DFT results

We ran PBEsol on orthorhombic ScNi₄Pb (#65) (lattice parameters set to ScNi₄Ga values) and found that its density of states N(E) averaged over approximately E_F ± 0.2 eV is 0.735 states/eV per atom. We ran MN12-SX on tetragonal magnesium boronitride (#123) and found that its calculated energy band gap is 1.34 eV. When orthorhombic TaNi₂ (#65) is calculated with HSE06 (remark: without LO-TO splitting), the highest phonon wavenumber at q = 0 (without LO–TO splitting) is 224 cm⁻¹. When hexagonal YPtAs (#187) is calculated with MACE-MPA-0 (machine-learned potential), the bulk elastic modulus is 117 GPa. We ran r²SCAN+SOC on tetragonal VMo₇ (#123) and found that its calculated energy band gap is 0.00 eV. When rhombohedral InBPSb (#160) is calculated with HSE06, the E_f is 0.23 eV/atom. We ran PBEsol on Mg4PtPdGe2 (P-6m2) and found that its bulk elastic modulus is 90 GPa. When hexagonal Nb₂MoAlC₂ (#186) is calculated with PET-OMAD-S (machine-learned potential), the bulk elastic modulus is 196 GPa. We ran M08-SO on orthorhombic Hg₅S₂Se₂Te (#44) and found that its calculated energy band gap is 0.89 eV. We ran LDA on rhombohedral NaPt₂Se₃ (#166) and found that its E_f is -0.54 eV/atom. We ran rMS-RPBEl on cubic Pt₃AuAl₈ (#221) and found that its mean atomic volume is 17.6 Å³/atom. We ran GW (G0W0 from HSE06) on trigonal CsZnBiF₆ (#149) (-1.5% isotropic strain within the (101̄0) plane) and found that its calculated energy band gap is 7.85 eV. We ran HLE17 on triclinic MgIn₂Se₃S (#1) and found that its calculated energy band gap is 2.09 eV. When LaYRu2Si2 (P4mm) is calculated with r2SCAN, the density of states N(E) averaged over approximately E_F ± 0.2 eV is 0.675 states/eV per atom, the ħω_p (directional average) is 2.772 eV, the unscreened plasma energy in the basal plane is 2.537 eV, the ω_p ∥ c is 3.190 eV, the orientationally averaged ρλ figure of merit is 19.43 10⁻¹⁶ Ω m² and the resistivity–mean free path product in the basal plane is 21.61 10⁻¹⁶ Ω m². We ran HSE06 on tetragonal Zr₄PtAg (#123) and found that its mean atomic volume is 20.7 Å³/atom. We ran BEEF-vdW on monoclinic Cu₂In₂Te₃S (#5) and found that its mean atomic volume is 29.4 Å³/atom.